1. atomic Cl adsorbed on Ni/Si-terminated NiSi(111) precovered with 6.9 Cl per nm², 1.16 nm² cell: rev-vdW-DF2 (remark: the layer rearranges into a higher form than its reference, and a lower one may exist) nearest surface Si distance from adsorbate Cl 2.07 Å
2. atomic chlorine adsorbed on the Si-terminated (112) surface of tetragonal MoSi2 with 4.8 preadsorbed silicon atoms per nm², 1.24 nm² cell: rev-vdW-DF2 (remark: an adsorbed state may be short-lived) nearest surface Si distance from adsorbate Cl 2.12 Å